Computed values

| Crystal | Symmetry | Method | Net moment [μB/atom] |
|---|---|---|---|
| Hf2CoAs | P21/m | r²SCAN | 0.0 |
| Np2Mo3Si4 | P21/c | r²SCAN | 0.8 |
| CoCrSe4 | P2/m | r2SCAN+rVV10 | 0.4 |
| MnGe4Se5 | I4 | r²SCAN | 0.0 |
| CaLa5Sn3 | P63/mcm | r²SCAN | 0.4 |
| Ta2Co21B6 | Fm-3m | r²SCAN | 0.9 |
| Lu3Co | Pnma | r²SCAN | 0.0 |
| ScMnPt2 | I4/mmm | r²SCAN | 1.1 |